Computed values

(110) cleavage with Sn replacing Cu atoms at the fracture plane in cubic copper (Cu) [Fm-3m, #225] (Sn coverage 2.77 atoms nm⁻² or 1 per 4 primitive 1×1 cells, no net cell charge, cleavage through a 1.26 Å interlayer gap) was studied in r2SCAN+rVV10 on r2SCAN geometries (remark: not checked against measurements), where its rigid ΔW_sep per Sn atom (doped minus pure crystal) equals -1.39 eV, its ideal cleavage strength (rigid separation, estimated at the opening where the r2SCAN stress peaks) equals 20.3 GPa and its relative change in maximum cleavage stress with respect to the pristine crystal, estimated at the separation where the r²SCAN traction peaks equals -16.8 %.